{"compound": "(0 0 1)-oriented δ-Ni2Si surface", "system": "7.0 Å film", "method": "DFT-PBEsol", "average nearest-neighbor distance ⟨dNN⟩ [Å]": 2.280, "distance between the top and bottom atomic planes of the slab [Å]": 5.836, "minimum atomic pair distance r_min [Å]": 2.187}
{"compound": "ZnLiSb", "space_group": "No. 59", "system": "Cd_Li center, under +0.5% of biaxial strain in the (100) plane, 1 in 8", "method": "DFT-PBE", "near-Fermi-level density of states (DOS, window half-width ≈ 0.4 eV) [states/eV per atom]": 0.150}